BiSeBr (bismuth selenide bromide) in Pnma by r2SCAN+D4 => density 6.71 g/cm³, energy above competing phases -20 meV/atom [lab value: density 6.94 g/cm³ (298 K, X-ray)]